DFT results

SrCaTiSnO6 in I-4, -1.5% biaxial strain in the (100) plane by DFT-LDA -> calculated minimum direct band gap 2.850 eV
sodium sulfhydrate in R3m by TPSS -> calculated minimum direct band gap 3.633 eV